Computed values

YCuPdO4 [C2/c, #15] was studied in PBE, where its D_calc equals 6.57 g/cm^3, its energy relative to competing phases equals -9 meV/atom, its crystal binding energy relative to isolated atoms equals 5.06 eV atom⁻¹ and its D(EF) equals 0.44 per eV per atom. Within r2SCAN, Sc2Pt [I4/mcm, #140] is found to have an E_f of -0.94 eV atom⁻¹. Within r2SCAN+U, SrV2F6 [P-31m, #162] is found to have an E_f of -3.39 eV atom⁻¹. Co2PtS3 [P6_3/mcm, #193] was studied in r2SCAN+rVV10, where its D_calc equals 7.90 g/cm^3, its energy relative to competing phases equals 267 meV/atom, its crystal binding energy relative to isolated atoms equals 4.46 eV atom⁻¹ and its D(EF) equals 0.50 per eV per atom.